DFT results

With DFT-PBEsol, we obtain for tetragonal HfPb (space group No. 129) a calculated VBM–CBM gap of 0.00 eV.
Calculations on hexagonal Ni8GaAl (space group No. 194) with DFT-r2SCAN (remark: the magnetic order is undecided) yield a magnetization M of 0.34 μB per atom.